DFT (r2SCAN) predicts that TlBiS2 (R-3m) has a me* of 0.19 mₑ.
DFT-PBEsol gives mercury(II) phosphide (Ia-3, cubic) a mean density of states in a window of roughly ±0.4 eV centred on EF of 0.152 states/eV per atom.